First-principles data

PBEsol gives ordered CaIn1.5Ga0.5Te4 (space group Pm) (under biaxial strain of +2.4% in the (010) plane) (remark: without LO-TO splitting) a highest optical phonon frequency at Γ of 205 cm^-1.